According to RPBE, a (0 1 0)-oriented surface of TiGeO₄ in Cmmm (12.9 Å film) (remark: doubtful: it includes the strain energy of another functional's geometry) has a surface energy of 0.49 J m-2. According to SevenNet-0 (machine-learned potential), a (11-20)-oriented surface of MgCd₃ZnTe₅ in R3m (6.8 Å film) has a surface energy of 0.21 J m-2.